DFT results

* RbCN5O2 (P1), substitutional barium on the rubidium site (Ba_Rb), 1 in 4: DFT-PBEsol (remark: doubtful: it relaxed to a cell whose proportions differ from the given one's by over 8%) substitutional energy -2.12 eV
* Cu3Au-type PdCu3, substitutional hafnium on the palladium site (Hf_Pd), 1 in 8: DFT-PBEsol substitutional energy 0.32 eV